Crystal, System, Method, Remark, Result
"interstitial H near the Al2O3/GaAs(001) interface, the GaAs being As-terminated", "1.0 Å into the GaAs from interface 2, the lower As-terminated (001) face of GaAs against Al2O3, bonded to 1 As at charge +1, bonded to 1 As at charge -1", hybrid DFT (HSE06), one site in one model; this method missed its lab check, "isotropic HFCC (75As) of the atom with the largest spin population, charge state 0 599.0 MHz"
"Si dangling bond (backed by two N and one O) with the Si replaced by As, near the Si4O5N2/Si(001) interface", 1.9 Å into the amorphous Si4O5N2 from interface 1, hybrid DFT (HSE06), one site in one model; this method missed its lab check, "isotropic HFCC (75As) of the atom with the largest spin population, charge state -1 287.4 MHz"